crystal; case; theory; remark; result
reaction [CH3][N]1[SiH2]2[N]([CH3])[C]12[CH3]* → cyclo[C(CH3)N(CH3)SiH2N(CH3)]* on Ni/Si-terminated NiSi(010) (axes b < a < c); -; optB88-vdW//rev-vdW-DF2; "not checked against measurements; a bond is so stretched that an adsorbate may be little more than its pieces"; reaction energy (each species adsorbed separately) -0.27 eV
hydrogenated amorphous silicon carbide (SiC:H) with 42% H (modelled as Si40C44H60); reaction Si-H + HBr → Si-Br + H2 of one molecule with one Si-H bond, at one 1.49 Å bond picked as typical, with the attacked Si bonded to 2 H and 2 C, and the leaving H to 1 Si; r2SCAN+rVV10; "this method missed its lab check on reaction energies; the glass is a bond-switching model"; reaction energy (from the free gas and the empty glass, with the by-product removed to the gas, negative if favourable) -0.08 eV